Ba4Mg3ZnGe4 (Imm2) by DFT-r2SCAN → volume 30.1 Å³/atom
Ba2CaB2S6 (#12) by DFT-PBEsol → volume 23.3 Å³/atom